Calculated properties

Q: What does PET-OMat-S (machine-learned potential) give for CoPd3 [Cmmm]?
A: The atomic volume is 14.4 Å³/atom.

Task: estimate the EAM (force field) result for orthorhombic Co4Ni5Pt [Amm2, orthorhombic].
Answer: atomic volume 11.2 Å³/atom

Q: What does r2SCAN meta-GGA give for KFeS3 [R-3m]?
A: The atomic volume is 21.4 Å³/atom.

Task: estimate the r2SCAN meta-GGA result for monoclinic Ga2Al2P3Sb [Cm, monoclinic].
Answer: atomic volume 22.4 Å³/atom

Task: estimate the r2SCAN+D3(BJ) result for monoclinic ZrPt2Se6 [C2/m, monoclinic] (+1.2% biaxial strain in the (001) plane).
Answer: atomic volume 23.0 Å³/atom

Q: What does rigid-ion Morse (force field) give for orthorhombic magnesium orthostannate (Mg2SnO4) [Cmc21, orthorhombic]?
A: The atomic volume is 10.8 Å³/atom.

Q: What does DFT (PBEsol) give for BaCu2SnGe [I4mm] (+2.4% biaxial strain in the (001) plane)?
A: The atomic volume is 21.7 Å³/atom.

Task: estimate the DFT (PBEsol) result for monoclinic KTi2PbO6 [C2/c, monoclinic].
Answer: atomic volume 15.7 Å³/atom

Q: What does HSE06 hybrid DFT give for monoclinic Li2HgGeS3Se [Cm, monoclinic]?
A: The atomic volume is 22.0 Å³/atom.

Task: estimate the DFT (PBEsol) result for triclinic Si4CSn2Ge [P1, triclinic] (Cm order with 33% unlike pairs).
Answer: atomic volume 20.2 Å³/atom

Task: estimate the PET-OMat-S (machine-learned potential) result for monoclinic Pt3CoGe4 [Pm, monoclinic].
Answer: atomic volume 15.9 Å³/atom

Q: What does DFT (PBEsol) give for V4Cr [R-3m]?
A: The atomic volume is 12.6 Å³/atom.